| formula | system | theory | mean Mo–O bond length to the ligand's alcohol group [Å] | avg. d(Mo–O_carboxyl) [Å] | mean distance from molybdenum to its oxo oxygen atoms [Å] | mean molybdenum–oxygen distance for coordinated OH⁻ [Å] | mean bond length ⟨Mo–O_w⟩ [Å] | number of H-bonds donated to outer-shell waters |
|---|---|---|---|---|---|---|---|---|
| aqueous species MoO2(C4H4O5)(OH)(H2O)⁻ | octahedral, singlet, ligand bound by 1 alcohol O and 1 carboxyl O, protonated at carboxyl O; ligand, in any protonation state: L-malate | B3LYP-D4/C-PCM with 12 explicit outer waters | 1.962 | 2.164 | 1.722 | 1.923 | 2.413 | 3 |